[r2SCAN on HSE06 geometries] GaN, Pt_i center, charge +1, spin 1/2, about C1 symmetry, nucleus: Ga with 4 N at 1.89 to 2.05 Å and 1 Pt at 2.48 Å, 2.48 Å from the atom with the most spin (remark: the isotropic part lacks core polarization; in a test radical the isotropic part was over 25% off the all-electron value): ⁶⁹Ga isotropic hyperfine coupling = -95.3 MHz, dipolar hyperfine coupling T(⁶⁹Ga) (A∥ = A_iso + 2T) = -2.73 MHz